DFT results

Within DFT (LDA), bismuth replacing tin in trigonal SnGeSe3 in #162 (1 in 6) (remark: doubtful: the cells may differ in a second way, such as a distortion that only some of them made, so their differences needn't come from the stated change) is found to have an electronic density of states near the Fermi level (within about 0.4 eV) of 0.302 states/eV per atom. Within PET-OMat-S (machine-learned potential), arsenic replacing tin in hexagonal Pt2Zn3Sn2 in #194 (1 in 12) is found to have a substitution energy E_sub of 0.52 eV. Within HSEsol, orthorhombic CsK2CdF5 (100) in #71 (8.7 Å film) is found to have a calculated minimum vertical band gap of 6.006 eV. MgZrTiO5 in Cmc21 was studied in GW (G0W0@HSE06), where its calculated max. energy gap near EF equals 5.982 eV and its calculated energy gap between occupied and unoccupied states equals 5.982 eV. Within DFT-HSE06, iron replacing rhodium in cubic V7Rh in #229 (1 in 4) is found to have a substitution energy E_sub of 2.13 eV. Yttrium replacing lanthanum in tetragonal LaCu2Zn4 in #139 (1 in 4) was studied in DFT-HSE06, where its substitution energy E_sub equals -0.10 eV. The (001) surface of CrB4 in Pnnm (4.2 Å film) was studied in BEEF-vdW (remark: doubtful), where its vacuum work function equals 4.97 eV. Within DFT (LDA), sodium replacing magnesium in monoclinic Mg2Pb3S5 in #12 (1 in 6) (remark: doubtful: it includes the strain energy of another functional's geometry) is found to have a substitution energy E_sub of 0.89 eV. Selenium replacing sulfur (next to 4 Ni) in cubic CoNi5S8 in #216 (6.25% Se) was studied in DFT (LDA), where its electronic density of states near the Fermi level (within about 0.4 eV) equals 0.615 states/eV per atom. A neutral copper vacancy in trigonal Li2CuAs in #164 (32-atom cell, from the pure elements) was studied in PBEsol+D3(BJ) (remark: doubtful: it includes the strain energy of another functional's geometry), where its formation energy equals 0.52 eV. The (311) surface of NbIr3 in Pm-3m (7.0 Å film) was studied in DFT-PBEsol, where its vacuum work function equals 4.74 eV. Within DFT-HSE06, bismuth replacing sulfur (site 2 of 2) in a sheet of Sn3S5Se (1 in 20) (remark: doubtful) is found to have an EA of 5.51 eV. Within GW (G0W0@r2SCAN), chalcopyrite ZnSiP2 in #122 is found to have a calculated max. energy gap near EF of 1.978 eV and a calculated energy gap between occupied and unoccupied states of 1.978 eV. Measurements on it find a band gap of 2.1 eV (chalcopyrite). A neutral vanadium vacancy in tetragonal VAu3 in #139 (32-atom cell) was studied in PBEsol+DMFT, where its maximum long-time d-shell magnetic moment in the paramagnetic phase equals 3.100 μB and its maximum short-time (τ = 0) d-shell moment equals 3.318 μB. Within DFT-PBEsol, C15 ScAl2 in #227 is found to have an electronic density of states near the Fermi level (within about 0.4 eV) of 0.546 states/eV per atom. Cd3SSe2 in Cc was studied in DFT-r2SCAN, where its calculated VBM–CBM gap equals 1.16 eV. Within HSE03, monoclinic ordered LaSi0.125Ge0.875 in #8 is found to have a cell volume per atom of 26.8 Å3/atom. monoclinic ordered MoS1.25Te0.75 in #6 was studied in GW (G0W0@r2SCAN), where its calculated max. energy gap near EF equals 1.021 eV and its calculated energy gap between occupied and unoccupied states equals 1.021 eV. monoclinic Pd2NiTe4 in #12 was studied in DFT-PBEsol, where its incompressibility equals 95 GPa. A (110)-oriented film of WRh8 (about 11 Å thick ({100} on the underlying cubic axes)) was studied in DFT-HSE06, where its electronic density of states near the Fermi level (within about 0.2 eV) equals 0.849 states/eV per atom. Within r2SCAN+rVV10, A-site-ordered perovskite YMn3Al4O12 (remark: not the ground state) is found to have a calculated max. energy gap near EF of 2.553 eV and a calculated energy gap between occupied and unoccupied states of 2.553 eV. Within DFT-PBEsol, rhombohedral FeCoNi3 (11-20) in #160 (4.9 Å film) is found to have a vacuum work function of 4.49 eV. A neutral interstitial hydrogen atom in trigonal TlMnAlF6 in #149 (27-atom cell) was studied in PBEsol+U, where its net spin magnetisation per cell equals 14 μB and its maximum atom-resolved spin moment equals 4.692 μB. ZrPtNi3Pd in R3m was studied in SevenNet-l3i5 (machine-learned potential), where its heat of formation equals -0.45 eV/atom. Within DFT-r2SCAN, tetragonal UCuAs2 (100) in #129 (7.8 Å film) is found to have an electronic density of states near the Fermi level (within about 0.2 eV) of 0.618 states/eV per atom, a spin polarization near EF of 62.35 % and a maximum atom-resolved spin moment of 2.276 μB. Within DFT-r2SCAN, Pt4Ti3PdSi2Ge2 in I4mm is found to have a cell volume per atom of 15.7 Å3/atom. Within DFT-PBEsol, tetragonal Co8Pd in #139 is found to have an electronic density of states near the Fermi level (within about 0.4 eV) of 1.080 states/eV per atom, a spin polarization near EF of -62.21 % and a maximum atom-resolved spin moment of 1.723 μB. The (100) surface of LaPdCuSn2 in P4/nmm (9.0 Å film) was studied in DFT-r2SCAN, where its vacuum work function equals 4.13 eV. Indium replacing boron (next to 1 F and 3 O) in trigonal BiB2O4F in #145 (1 in 6) was studied in SevenNet-l3i5+D3(BJ) (machine-learned potential), where its substitution energy E_sub equals 3.53 eV. A 2D form of orthorhombic CuGeO3 in #51 (2 layers) was studied in HSE03 (remark: not the ground state), where its EA equals 4.92 eV. Within DFT-PBEsol, a neutral aluminum-on-antimony antisite (next to 2 Al and 2 In) in monoclinic ordered In0.75Al0.25Sb in #5 (48-atom cell, from the pure elements) (remark: doubtful) is found to have a formation energy of 1.79 eV. monoclinic Ca4Bi2AsPO12 in #8 was studied in DFT-PBEsol, where its calculated VBM–CBM gap equals 3.36 eV.